Calculated properties

Q: What does ωB97M-V//ωB97X-D3(BJ) give for the gas-phase protolysis RuCl4 + (CH3)2NNH2 → Ru(CH3N(CH3)NH)Cl3 + HCl (remark: this method missed its lab check on transition metals' reaction enthalpies; a ground state's spin is unsure)?
A: The reaction enthalpy at 298 K is -73.0 kJ/mol, the Gibbs energy of reaction at 100 °C and 1 bar is -61.4 kJ/mol, the Gibbs energy of reaction at 200 °C and 1 bar is -58.7 kJ/mol, the Gibbs energy of reaction at 300 °C and 1 bar is -56.3 kJ/mol and the Gibbs energy of reaction at 400 °C and 1 bar is -54.0 kJ/mol.

Q: What does rev-vdW-DF2 give for the reaction AlH₃* + NiCl₂* → AlH₃Cl* + NiCl* on the Al-terminated NiAl(100) surface (remark: this method puts whole depositions too far uphill)?
A: The reaction energy (each species adsorbed separately) is 0.01 eV.

Q: What does RPBE on rescaled r2SCAN geometries give for an additional O atom in a-Ta₃₉Al₁₄N₄₇ (one cell, migration-limiting saddle on the easiest endless route, neighbours Ta 2.01 Å, Ta 2.04 Å, Al 2.19 Å, zero-point energy not included) (remark: not checked against measurements; an unconverged hop may be higher; for H in metallic glasses such barriers are mostly above the measured ones; a learned potential made the glass)?
A: The activation energy of permeation (per atom, from triplet O2 gas) is -1.85 eV.

Q: What does r2SCAN on HSE06 geometries give for As on N's site next to B on Ga's site in wurtzite GaN (P63mc) (charge +1, spin 1/2, about Cs symmetry, nucleus: As with 1 B at 2.22 Å and 3 Ga at 2.30 to 2.31 Å, part of the defect and with the most spin) (remark: the isotropic part lacks core polarization; in a test radical the isotropic part was over 25% off the all-electron value)?
A: The isotropic ⁷⁵As hyperfine coupling a is 116 MHz and the axial ⁷⁵As hyperfine coupling b (A∥ = a + 2b) is 152 MHz.

Task: estimate the HISS result for N on O's site near the interface of amorphous Al2O3 on amorphous InGa3Zn2O8 (6.3 Å into the amorphous InGa3Zn2O8 from interface 1, at a site bonded to 1 Ga + 2 In + 1 Zn, Fermi level at the VBM of amorphous InGa3Zn2O8, against N2 molecules and O2 molecules) (remark: one site in one model; not checked against measurements).
Answer: formation energy (charge 0) 4.95 eV and formation energy (charge -1) 7.44 eV

Task: estimate the r2SCAN result for cubic RuSi (No. 221) ((110)[001] shear loading, all other σ_ij = 0) (remark: not checked against measurements; in r2SCAN an instability sets in before the peak).
Answer: engineering shear strain at the peak stress 28 %

Q: What does r2SCAN give for a Ga atom (bonded to 4 O; to 5 O without the defect; 2.40 Å from the defect) at an O vacancy (charge 0; the missing O was bonded to 1 In and 2 Ga; nearest metals Ga at 1.5 Å, In at 1.9 Å, Ga at 2.4 Å, In at 3.2 Å and Ga at 3.6 Å) in amorphous In-Ga oxide (In:Ga = 1:2) (remark: such values missed their lab check; a learned potential made the glass)?
A: The quadrupole coupling C_Q of ⁷¹Ga is 19.9 MHz and the field-gradient asymmetry η is 0.38.

Task: estimate the r2SCAN result for an O atom (bonded to 3 Ga; 2.85 Å from the defect) at an O vacancy (charge 0; the missing O was bonded to 3 Ga; nearest metals Ga at 1.5 Å, Ga at 1.5 Å, Ga at 2.0 Å, Ga at 3.2 Å and Zn at 3.3 Å) in amorphous Ga-Zn-O with Ga:Zn = 5:1 (remark: such values missed their lab check; a learned potential made the glass).
Answer: quadrupole coupling C_Q of ¹⁷O 6.10 MHz and field-gradient asymmetry η 0.52

Task: estimate the HSE06 result for the vacancy-N pair (Vac_O–N_O) in corundum (Al₂O₃) (net magnetization 1 μB (q = +2), 0 μB (q = +1), metastable geometry for q = +2) (remark: such barriers missed their lab check, and real ones can be far lower).
Answer: classical capture barrier from the configuration-coordinate curves (hole capture at charge +1) 0.01 eV and Marcus capture barrier (hole capture at charge +1) 0.01 eV

Q: What does HSE06 give for the Zr-N pair (Zr_Hf–N_O) in monoclinic HfO₂ (No. 14) (q = +2, S = 1/2, 3-fold coordinated O site with a mean Hf–O distance of 2.08 Å, approximate C1 symmetry)?
A: The net spin on all the Hf atoms is 0.01 electrons, the net spin on all the N atoms is 0.78 electrons, the net spin on all the O atoms is 0.21 electrons and the net spin on all the Zr atoms is -0.01 electrons.

Q: What does r2SCAN+rVV10 give for antipolar o-HfO₂ (Pbca) with 6.25% of cation sites occupied by La and 6.25% by Nb (on a (001) polar-phase template at 0% epitaxial strain, in its own energetically favored orientation, one Hf₂₈La₂Nb₂O₆₄ quasirandom configuration) (remark: not checked against measurements)?
A: The energy relative to the polar Pca21 film is -15.5 meV per formula unit.

Q: What does HSE06 ΔSCF on r2SCAN+rVV10 geometries give for a Cl atom (bonded to Ge of the surface) of the adsorbed product of the step Ge-H* + BCl3 → Ge-Cl* + BHCl2 on hydrogen-passivated Ge(100)-2×1 surface with a single H on every dimer atom (adsorbed at a surface density of 0.78 × 10¹⁴ per cm²) (remark: not checked against measurements; the product may have lower forms)?
A: The core-level Cl 2p3/2 binding-energy shift (relative to Cl bonded to B in gaseous BCl3) is -3.83 eV.